First-principles data

| Crystal | Space group | Case | Functional | Remark | Result |
|---|---|---|---|---|---|
| InScCu₂O₂Te₂ | P4mm, #99 | - | PET-OMat-S (machine-learned potential) | without LO-TO splitting | ω_max(Γ) 479 cm-1 |
| Ni₃Ge | I4/mmm, #139 | - | SG4 | - | basal-plane ρλ 11.71 10⁻¹⁶ Ω m²; ρλ along the c-axis 5.555 10⁻¹⁶ Ω m² |
| Ca₂CuGa | Fm3̄m, #225 | - | HSE06 | - | calculated band-gap energy 0.00 eV |
| CuScAl₄O₈ | R3m, #160 | - | AM05 | - | volume per atom 9.8 A^3/atom |
| In5P2Sb3 | R3m | - | PET-MAD-S 1.6 (machine-learned potential) | - | formation energy from the elements -0.24 eV per atom |
| AuPS₂ | Cm, #8 | uniaxial [001] strain of +1.6% | HSE06+D3 | - | lowest q = 0 optical phonon frequency ν_opt (minus sign if imaginary) 93.29 cm-1 |
| Li₂TlPO₄ | I4̄2m, #121 | uniaxial [100] strain of -1% | PET-MAD-S 1.6 (machine-learned potential) | - | volume per atom 12.4 A^3/atom |
| D019 WCo₃ | - | -3% biaxial (0001) strain at constant perpendicular cell length | EAM (force field) | - | lowest q = 0 optical phonon frequency ν_opt (minus sign if imaginary) -79.37 cm-1 |